DFT results

At the r²SCAN level, LiAgF<sub>4</sub> (space group C2/c, no. 15) shows a formation energy per atom of -1.89 eV/atom.
At the r2SCAN+rVV10 level, K<sub>4</sub>NiPdC<sub>4</sub> (space group P-3m1, no. 164) shows a calculated density of 2.72 g/cc, an E<sub>compound</sub> − E<sub>competing</sub> phases of 54 meV atom⁻¹ and an atomisation energy per atom of 4.36 eV/atom.
At the r²SCAN level, V<sub>3</sub>O<sub>2</sub> (space group P2<sub>1</sub>/m, no. 11) shows a calculated E<sub>g</sub> of 0.00 eV.
According to r2SCAN+rVV10, Al3RhO6 (space group R-3) has a formation energy per atom of -2.71 eV/atom.